First-principles data

Crystal	Symmetry	Theory	Bulk modulus [GPa]
ordered In₀.₂Al₀.₈Sb	I-4m2, #119	HSE06 hybrid DFT	54
CsSiO₆I	P312, #149	SevenNet-0 (machine-learned potential)	53